Simulation summary

initially bare diamond(100), with symmetric dimers (2×1), then modified (added F: 15.8 per nm²), recoil ejection of F from the surface, 5.482 eV primary knock-on atom F in the topmost position, 1 F–C bond to the slab, directed along the normal toward vacuum, 1.01 nm² cell, 0 K, one simulation
functional: r²SCAN molecular dynamics
peak retarding force on the recoiling fluorine atom: 4.81 eV/Å
upward shift of the fluorine atom where the force is largest: 0.44 Å
exit angle relative to the surface normal as the fluorine breaks free: 27 deg
in-plane kinetic energy of F on leaving the surface: 0.06 eV
slab kinetic energy as the F atom clears the surface: 0.32 eV
max. displacement in the slab as the F gets clear: 0.23 Å